Calculated properties

compound & symmetry & case & functional & remark & result \\
\hline
SiO$_2$(101) (α-cristobalite, 4.9 single silanols/nm²) & - & reaction O-AlMe2* + Me2NNH2 → O-AlMe(NHNMe2)* + CH4 (co-reactant's ligand exchange; following O-H* + AlMe3 → O-AlMe2* + CH4; the grafted Al is bonded to one O and one OH of the surface), 1.63 nm² supercell & r2SCAN+rVV10 & not checked against measurements & reaction energy (from the separated reactants to the separated products, at the best site found) -1.52 eV; reaction energy (from the separated reactants to the adsorbed products, before desorption) -1.00 eV \\
monoclinic HfO2 & P21/c & Si on Hf's site next to Si on Hf's site, net spin 1 μB at charge +1 and 0 μB at charge 0 & r2SCAN & the host also self-traps holes; from an extrapolated curve; such barriers missed their lab check, and real ones can be far lower & classical capture barrier from the configuration-coordinate curves (hole capture at charge 0) 0.15 eV; Marcus capture barrier (hole capture at charge 0) 0.18 eV \\